Computed values

CmPN₃ [P2₁]
functional: r2SCAN
mean Bader volume per curium atom: 17.8 Å^3
⟨V_Bader⟩(P): 3.6 Å^3
⟨V_Bader⟩(N): 14.9 Å^3

CsAgLaBr₆ [C2]
functional: r2SCAN+rVV10
⟨V_Bader⟩(Cs): 39.9 Å^3
⟨V_Bader⟩(Ag): 18.7 Å^3
⟨V_Bader⟩(La): 22.3 Å^3
⟨V_Bader⟩(Br): 40.5 Å^3